Simulation summary

Q: What does r²SCAN give for interstitial B in amorphous TiO2 (mean over sites, Fermi level at the valence band's top, against α-rhombohedral B) (remark: the same calculation in HSE06 failed its lab check; a learned potential made the glass)?
A: The formation energy in charge state +3 is -8.81 eV, the formation energy in charge state +2 is -6.11 eV and the formation energy in charge state +1 is -3.27 eV.